Simulation summary

Compound & Symmetry & Case & Theory & Remark & Substitution energy [eV] \\
\hline
Ca₈Sb₅Te & #82 & Sn-on-Sb substitution (site 1 of 2), 1 out of 10 & LAK & doubtful: it includes the strain energy of another functional's geometry & 1.50 \\
OsYBa₂O₆ & #225 & Zr-on-Y substitution, 1 out of 4 & PET-OMat-S (machine-learned potential) & not the ground state & -0.15 \\
Sc₂Ba₂O₅ & #8 & N-on-O substitution (4-fold site), 1 out of 20 & SevenNet-0 (machine-learned potential) & - & 5.00 \\
rock salt lead telluride & - & S-on-Te substitution, 1 out of 16 & DFT-PBEsol & - & -0.09 \\
BaAu6Si8 & R-3 & Ga substituting for Si (6-fold site), 1 in 16 & DFT-r2SCAN & - & 0.03 \\
beta-magnesium molybdate & - & Pd-on-Mo substitution (site 2 of 2), 1 out of 4 & DFT-r2SCAN & - & 11.52 \\
zinc-blende CdSe & F-43m & Ti substituting for Cd, 1 in 16 & MACE-MPA-0 (machine-learned potential) & - & 0.30 \\
ordered SrMg₀.₅Zn₀.₅ & #160 & Sn-on-Mg substitution, 1 out of 7 & rVV10 & doubtful: it includes the strain energy of another functional's geometry & -1.11 \\
Ge₂SiN₄ & #141 & Ga-on-Ge substitution, 1 out of 8 & DFT-r2SCAN & - & 0.87 \\
wurtzite magnesium selenide & - & Ge-on-Se substitution, 1 out of 24 & DFT-r2SCAN & - & 5.24 \\
HgCd₂MgTe₄ & #6 & Ag-on-Mg substitution, 1 out of 4 & r2SCAN+D3(BJ) & doubtful & 2.49 \\
Ga₄In₃PAs₆ & #8 & Si-on-Ga substitution (site 3 of 4), 1 out of 12 & DFT-r2SCAN & doubtful & 1.53 \\